When Sr2YInTe4 (space group P2/m) is calculated with GGA-PBEsol, the lowest optical phonon at the zone centre (negative if imaginary) is 41.04 cm⁻¹.